DFT results

According to HSE06 on r2SCAN geometries, an O atom (bonded to 1 In and 2 Ga; 3.47 Å from the defect) at interstitial H (charge -1; as a hydroxyl; nearest metals Ga at 2.3 Å, Zn at 2.5 Å, Ga at 2.7 Å, Ga at 2.8 Å and Zn at 3.0 Å) in low-density non-crystalline InGaZnO4 (mass density 4.75 g/cm³) (remark: such values missed their lab check; a learned potential made the glass; it may ionize in a larger cell; metals trap two of the electrons, and in HSE06 such forms are almost never as stable as charge +1; includes a lasting rearrangement of the glass) has a ¹⁷O quadrupole coupling C_Q (eQV_zz/h) of 5.56 MHz.